Simulation summary

We ran r2SCAN meta-GGA on Cd2Ta2O7 [Fd-3m] and found that its calculated minimum direct band gap is 3.08 eV.